{"compound": "Q³ α-cristobalite SiO2(101) surface (4.9 SiOH nm⁻²)", "system": "band of the bend of OH bonded to Si (mixed with the Si-O stretch of OH bonded to Si; motion of the slab's own bonds; 3 modes per cell) at the reacting site before the step O-H* + Hf(OMe)4 → O-Hf(OMe)3* + MeOH, in-plane cell area of 1.6 nm²", "method": "r2SCAN+rVV10", "share of the assigned vibration in the band [%]": 60}